First-principles data

Calculations on Y3Ru2Cd (P4/mmm) with DFT-PBEsol (remark: doubtful: the average over energy may be far from the value at the Fermi level itself, and can even change the other way) yield a density of states within about 0.4 eV of the Fermi level of 0.593 states/eV per atom.

Calculations on hexagonal LuTaN2 (No. 194) with AM05 yield a density of states within about 0.4 eV of the Fermi level of 0.033 states/eV per atom.

With DFT-PBEsol, we obtain for Ti2CrCo (P4/mmm) a density of states within about 0.4 eV of the Fermi level of 0.970 states/eV per atom.

With DFT-r2SCAN, we obtain for orthorhombic Cu4Ge2Se3S3 (No. 25) (superlattice with 2/2 periodicity) a density of states within about 0.4 eV of the Fermi level of 0.146 states/eV per atom.

Calculations on In (I4/mmm) with DFT (LDA) yield a density of states within about 0.4 eV of the Fermi level of 0.458 states/eV per atom.

With optB88-vdW, we obtain for VSe2 (R3m) a density of states within about 0.4 eV of the Fermi level of 0.565 states/eV per atom, a spin polarisation near the Fermi level of -2.82 % and a largest spin moment on one atom of 0.856 μB.

With HSE12, we obtain for MnCrB2 (I-4m2) (1 + 1 superlattice) a density of states within about 0.4 eV of the Fermi level of 0.185 states/eV per atom, a spin polarisation near the Fermi level of -20.33 % and a largest spin moment on one atom of 2.815 μB.

With DFT-HSE06, we obtain for orthorhombic W2SiGe3 (No. 38) a density of states within about 0.4 eV of the Fermi level of 0.123 states/eV per atom, a shear modulus (Hill average) of 179.1 GPa, a Young's modulus (Hill average) of 418.2 GPa, a Poisson's ratio (Hill average) of 0.167, a longitudinal speed of sound in a polycrystal of 6.196 km/s and a transverse speed of sound in a polycrystal of 3.916 km/s.

Calculations on TaMoCr2C2 (Pm) with DFT-HSE06 yield a density of states within about 0.4 eV of the Fermi level of 0.526 states/eV per atom.

With PBEsol+SOC, we obtain for SmAgPb (P63mc) a density of states within about 0.4 eV of the Fermi level of 2.685 states/eV per atom, a largest spin moment on one atom of 5.407 μB and a largest orbital moment on one atom, in size of 2.057 μB.

With DFT-PBEsol, we obtain for orthorhombic Hf3Ti3Al2 (No. 25) (superlattice with 1/1 periodicity) a density of states within about 0.4 eV of the Fermi level of 0.953 states/eV per atom.

With MS-B86bl, we obtain for monoclinic BaSiGe (No. 10) (superlattice with 1/1 periodicity) a density of states within about 0.4 eV of the Fermi level of 0.209 states/eV per atom.

Calculations on monoclinic Ti2CdAu (No. 11) (superlattice with 2/2 periodicity) with DFT-PBEsol (remark: doubtful: the average over energy may be far from the value at the Fermi level itself, and can even change the other way) yield a density of states within about 0.4 eV of the Fermi level of 0.814 states/eV per atom.

Calculations on orthorhombic BaAuGa (No. 62) with DFT-HSE06 yield a density of states within about 0.4 eV of the Fermi level of 0.354 states/eV per atom.

Calculations on cubic FeCoPt6 (No. 225) (superlattice with 1/1 periodicity) with MVS yield a density of states within about 0.4 eV of the Fermi level of 0.872 states/eV per atom, a spin polarisation near the Fermi level of -60.71 % and a largest spin moment on one atom of 3.449 μB.

Calculations on tetragonal Ba2Au3Al4As (No. 115) with r2SCAN+rVV10 yield a density of states within about 0.4 eV of the Fermi level of 0.489 states/eV per atom.